{"formula": "the reaction Ru(CH3)Cp(CO)2(g) + 16 O3(g) → Ru(s) + 6 CO2(g) + 2 CO(g) + 16 O2(g) + 4 H2O(g)", "xc": "CCSD(T) with measured sublimation enthalpies", "enthalpy of reaction at 298 K [eV]": -58.67}
{"formula": "reaction 3/2 [RhCl(PF3)2]2(g) + 11/4 Si2H6(g) → Rh3Si4(s) + 6 PF3(g) + 3/2 SiCl2(g) + 33/4 H2(g)", "xc": "ωB97M(2) with measured sublimation enthalpies and rev-vdW-DF2's formation energy of the solid", "remark": "the same calculation in ωB97M-V missed its lab check", "enthalpy of reaction at 298 K [eV]": -2.97}